DFT results

monoclinic Ca2Ni3O8 (space group C2/m, No. 12); r²SCAN+U; r2SCAN+U BTE 4ph share of heat-carrying phonon scattering at T = 300 K: 2.5 %